Computed values

1. Ag (space group Fm-3m): EAM (force field) compression modulus 104 GPa; vs expt.: bulk modulus = 100.7 GPa (fcc)
2. fcc Ru: GGA-PBE compression modulus 307 GPa; vs expt.: Ru (hcp, P63/mmc): bulk modulus = 320.8 GPa
3. V2BiCuO7 (space group C2): PET-OMAD-S (machine-learned potential) compression modulus 59 GPa
4. ordered Ga1.5Al0.5PN (space group P3m1): PET-MAD-S 1.6 (machine-learned potential) compression modulus 115 GPa
5. LiLaP2O7 (space group I-4m2): MACE-MPA-0 (machine-learned potential) compression modulus 129 GPa
6. NiGe (space group P63/mmc): GGA-PBEsol compression modulus 158 GPa
7. PtWSi (space group Pnma): PET-OMat-S (machine-learned potential) compression modulus 230 GPa
8. InScSi2O7 (space group C2): SevenNet-0 (machine-learned potential) compression modulus 150 GPa